DFT results

Formula, Space group, System, Theory, D(E) averaged from about 0.4 eV below to about 0.4 eV above E_F [states/eV per atom]
trigonal TaSiC₂, P3m1, "Al substituting for Si (site 1 of 2), 1 in 8", r²SCAN, 0.180
orthorhombic Sn₄SiCGe₄, Imm2, -, GGA-PBE, 0.151
HfTi3N4, Cmmm, -, LDA, 0.415
orthorhombic Hf₃Ta₃Sb₂, Pmm2, -, GGA-PBEsol, 1.012
trigonal SnTiTe₄, P3m1, "In substituting for Sn, 1 in 4", PBE+D3(BJ), 0.594
trigonal Pt₃TeSe₅, P3m1, -, r²SCAN+rVV10, 0.257
cubic GaReBe₄, F4̄3m, "Cd substituting for Ga, 1 in 4", WC, 0.460
monoclinic Sn₃Cu₂Au, Cm, -, r²SCAN, 0.344